Simulation summary

We ran r2SCAN on Al5Fe2Ti (I4/mmm) and found that its imaginary part of the dielectric constant due to interband transitions at 0.5 eV is 47, its imaginary part of the dielectric constant due to interband transitions at 0.75 eV is 39, its imaginary part of the dielectric constant due to interband transitions at 1 eV is 34, its imaginary part of the dielectric constant due to interband transitions at 1.25 eV is 31, its imaginary part of the dielectric constant due to interband transitions at 1.5 eV is 27 and its imaginary part of the dielectric constant due to interband transitions at 2 eV is 25.
When Co3InSc4 (P4/mmm) is calculated with r2SCAN, the imaginary part of the dielectric constant due to interband transitions at 0.5 eV is 30, the imaginary part of the dielectric constant due to interband transitions at 0.75 eV is 31, the imaginary part of the dielectric constant due to interband transitions at 1 eV is 20, the imaginary part of the dielectric constant due to interband transitions at 1.25 eV is 17, the imaginary part of the dielectric constant due to interband transitions at 1.5 eV is 17 and the imaginary part of the dielectric constant due to interband transitions at 2 eV is 15.